{"formula": "LiCa2AgCl6", "sg": "R3, No. 146", "case": "under an applied pressure of 1.5 GPa", "xc": "HSE06 hybrid DFT", "E_onset (α = 10 μm⁻¹) [eV]": 6.856, "reflectance at 589 nm [%]": 7.232, "RI at 589 nm": 1.736, "Im(ñ) at 589 nm": 0.000, "RI at 193 nm": 2.153, "Im(ñ) at 193 nm": 0.065}
{"formula": "orthorhombic perovskite BiInO3", "sg": "Pna2_1, No. 33", "case": "under biaxial strain of +1.5% in the (100) plane", "xc": "r2SCAN meta-GGA", "E_onset (α = 10 μm⁻¹) [eV]": 3.599, "reflectance at 589 nm [%]": 17.74, "RI at 589 nm": 2.455, "Im(ñ) at 589 nm": 0.000, "RI at 193 nm": 1.986, "Im(ñ) at 193 nm": 1.475}
{"formula": "MoO3-II", "case": "under biaxial strain of -1.5% in the (001) plane", "expt.": "unstrained MoO3 (Pnma): refractive index = 2.3", "xc": "r2SCAN+rVV10", "E_onset (α = 10 μm⁻¹) [eV]": 3.348, "reflectance at 589 nm [%]": 20.83, "RI at 589 nm": 2.679, "Im(ñ) at 589 nm": 0.000, "RI at 193 nm": 1.655, "Im(ñ) at 193 nm": 1.374}
{"formula": "Hg2GeS4", "sg": "I-42m", "xc": "HSE06 hybrid DFT", "E_onset (α = 10 μm⁻¹) [eV]": 3.209, "reflectance at 589 nm [%]": 21.00, "RI at 589 nm": 2.691, "Im(ñ) at 589 nm": 0.058, "RI at 193 nm": 2.387, "Im(ñ) at 193 nm": 1.112}
{"formula": "B4BiAsSb2", "sg": "Amm2, No. 38", "case": "(001) plane strained biaxially by +1.6%, remaining dimensions unchanged", "xc": "evGW0@r2SCAN", "E_onset (α = 10 μm⁻¹) [eV]": 2.913, "reflectance at 589 nm [%]": 32.45, "RI at 589 nm": 3.646, "Im(ñ) at 589 nm": 0.076, "RI at 193 nm": 2.142, "Im(ñ) at 193 nm": 3.171}
{"formula": "SrCu2GeS4", "sg": "I-42m", "case": "on the lattice of CaCu2GeS4", "xc": "AK13", "E_onset (α = 10 μm⁻¹) [eV]": 2.474, "reflectance at 589 nm [%]": 22.01, "RI at 589 nm": 2.768, "Im(ñ) at 589 nm": 0.009, "RI at 193 nm": 2.179, "Im(ñ) at 193 nm": 0.757}
{"formula": "ZnInAsSe", "sg": "R3m", "case": "+4.5% biaxial strain in the (0001) plane", "xc": "AK13", "E_onset (α = 10 μm⁻¹) [eV]": 2.067, "reflectance at 589 nm [%]": 26.67, "RI at 589 nm": 3.050, "Im(ñ) at 589 nm": 0.485, "RI at 193 nm": 1.656, "Im(ñ) at 193 nm": 1.841}
{"formula": "MgPb3S2SeTe", "sg": "I4mm, No. 107", "xc": "MS1", "E_onset (α = 10 μm⁻¹) [eV]": 1.605, "reflectance at 589 nm [%]": 46.00, "RI at 589 nm": 4.620, "Im(ñ) at 589 nm": 1.625, "RI at 193 nm": 1.252, "Im(ñ) at 193 nm": 1.848}
{"formula": "Y6ScGaN8", "sg": "P2/m, No. 10", "xc": "revTPSS", "E_onset (α = 10 μm⁻¹) [eV]": 1.342, "reflectance at 589 nm [%]": 30.02, "RI at 589 nm": 3.100, "Im(ñ) at 589 nm": 0.954, "RI at 193 nm": 2.459, "Im(ñ) at 193 nm": 1.489}
{"formula": "2H-WTe2", "sg": "P6_3/mmc, No. 194", "case": "under an applied pressure of 3 GPa", "xc": "LAK", "E_onset (α = 10 μm⁻¹) [eV]": 1.546, "reflectance at 589 nm [%]": 41.49, "RI at 589 nm": 4.332, "Im(ñ) at 589 nm": 1.089, "RI at 193 nm": 1.581, "Im(ñ) at 193 nm": 2.371}
{"formula": "AlSCl", "sg": "R3m", "case": "+0.8% uniaxial strain along [11-20]", "xc": "DD-r2SCANH", "E_onset (α = 10 μm⁻¹) [eV]": 7.470, "reflectance at 589 nm [%]": 9.018, "RI at 589 nm": 1.858, "Im(ñ) at 589 nm": 0.000, "RI at 193 nm": 2.267, "Im(ñ) at 193 nm": 0.004}
{"formula": "Pb3CdS4", "sg": "P-43m", "xc": "DFT (PBEsol)", "E_onset (α = 10 μm⁻¹) [eV]": 1.980, "reflectance at 589 nm [%]": 31.27, "RI at 589 nm": 3.371, "Im(ñ) at 589 nm": 0.716, "RI at 193 nm": 1.238, "Im(ñ) at 193 nm": 1.878}
{"formula": "InGeP", "sg": "P3m1, No. 156", "case": "at the lattice parameters of AlGeP", "xc": "r2SCAN meta-GGA", "E_onset (α = 10 μm⁻¹) [eV]": 2.370, "reflectance at 589 nm [%]": 34.69, "RI at 589 nm": 3.859, "Im(ñ) at 589 nm": 0.160, "RI at 193 nm": 1.520, "Im(ñ) at 193 nm": 2.941}
{"formula": "K2GeBr6", "sg": "I4/m, No. 87", "xc": "HSE06 hybrid DFT", "E_onset (α = 10 μm⁻¹) [eV]": 3.344, "reflectance at 589 nm [%]": 10.20, "RI at 589 nm": 1.938, "Im(ñ) at 589 nm": 0.000, "RI at 193 nm": 2.857, "Im(ñ) at 193 nm": 0.828}
{"formula": "SrN6", "sg": "P21/m", "xc": "r2SCAN meta-GGA", "E_onset (α = 10 μm⁻¹) [eV]": 4.769, "reflectance at 589 nm [%]": 11.69, "RI at 589 nm": 2.039, "Im(ñ) at 589 nm": 0.000, "RI at 193 nm": 1.075, "Im(ñ) at 193 nm": 2.536}
{"formula": "YO2", "sg": "C2/m", "xc": "HSE06 hybrid DFT", "E_onset (α = 10 μm⁻¹) [eV]": 6.257, "reflectance at 589 nm [%]": 9.648, "RI at 589 nm": 1.901, "Im(ñ) at 589 nm": 0.000, "RI at 193 nm": 2.335, "Im(ñ) at 193 nm": 0.194}